Task: estimate the PBE result for Al3InSb4 (space group P-43m) (remark: without LO-TO splitting).
Answer: highest optical phonon frequency at Γ 311 cm-1

Task: estimate the PET-OMat-S (machine-learned potential) result for Mg3Zn5Se2Te6 (space group R3m, rhombohedral).
Answer: K_0 40 GPa

Q: What does PBEsol give for Ba2TiSnO6 (space group P4/mmm) (-2.25% biaxial strain in the (001) plane)?
A: The mean atomic volume is 12.9 A^3/atom.

Task: estimate the PET-MAD-S 1.6 (machine-learned potential) result for HfTiN2 (space group P-6m2, hexagonal).
Answer: mean atomic volume 10.5 A^3/atom

Q: What does PBEsol give for HfTiNb2N4 (space group P2/m, monoclinic) (+2% [010] uniaxial strain)?
A: The mean atomic volume is 10.5 A^3/atom.

Task: estimate the RPBE result for TaNb2P3 (space group Amm2, orthorhombic).
Answer: DOS within ~0.2 eV of E_F 0.209 states/eV per atom

Task: estimate the r²SCAN result for Ru2AsSi (space group Fm-3m, cubic).
Answer: mean atomic volume 13.4 A^3/atom

Task: estimate the r²SCAN+rVV10 result for CdHgAsCl (space group P3m1, trigonal).
Answer: DOS within ~0.2 eV of E_F 0.144 states/eV per atom

Q: What does HSE06 give for MgAgAs-type ScAuSn (uniaxial ε_[001] = +3%, ε_⊥ = 0)?
A: The theoretical direct gap E_g,dir is 1.595 eV.

Task: estimate the PBE result for Co2Ni2PtSi3 (space group Pm, monoclinic) (in the Co2Ni2GeSi3 lattice).
Answer: DOS within ~0.2 eV of E_F 0.842 states/eV per atom, spin polarization ratio near the Fermi energy -7.97 % and highest spin moment of any atom 0.437 Bohr magnetons

Task: estimate the PET-OMat-S+D3(BJ) (machine-learned potential) result for SnSi7C8 (space group P3m1, trigonal) (under +3% shear between [0001] and [1-100]).
Answer: strain energy per atom 4.107 meV atom⁻¹ and shear stress component 4.033 GPa

Task: estimate the PBE result for ScIn3N4 (space group Pm-3m) (+1.2% uniaxial strain along [111]).
Answer: strain energy per atom 1.580 meV atom⁻¹ and applied uniaxial stress (σ > 0 for tension) 3.525 GPa